We ran HSE06 on Hf substituting for Sc in Al₉Sc₂Mg (P4/mmm) (substituted fraction x = 1/8) and found that its average DOS within approximately ±0.4 eV of the Fermi level is 0.327 states/eV per atom.

We ran r2SCAN+SOC on a neutral Rh vacancy (site 3 of 3) in La2Rh4AuAs3 (P-4m2) (30-atom cell) and found that its average DOS within approximately ±0.4 eV of the Fermi level is 0.583 states/eV per atom.

We ran PBEsol on the neutral Ti vacancy in CuCo₃TaTi (R3m) (24-atom host supercell) and found that its average DOS within approximately ±0.4 eV of the Fermi level is 1.290 states/eV per atom, its spin polarization near E_F is -14.69 %, its total spin magnetic moment of the cell is 3.854 Bohr magnetons and its maximum atom-resolved spin moment is 0.678 Bohr magnetons.

We ran HSE06 on Pd3Bi2S2 (I213) and found that its average DOS within approximately ±0.4 eV of the Fermi level is 0.201 states/eV per atom.

We ran r2SCAN+SOC on Hf substituting for Zr in Cu₂Au₃Zr₃ (P6̄2m) (substituted fraction x = 1/9) and found that its average DOS within approximately ±0.4 eV of the Fermi level is 0.804 states/eV per atom.

We ran HSE06 on Al₃Zn₄MgCa₂ (P4̄m2) and found that its average DOS within approximately ±0.4 eV of the Fermi level is 0.360 states/eV per atom.

When Ga₂PdCaSi (C2) is calculated with MS-PBEl, the average DOS within approximately ±0.4 eV of the Fermi level is 0.302 states/eV per atom.

We ran GFN1-xTB (tight binding) on SnSi7C2 (Cm) and found that its average DOS within approximately ±0.4 eV of the Fermi level is 0.101 states/eV per atom.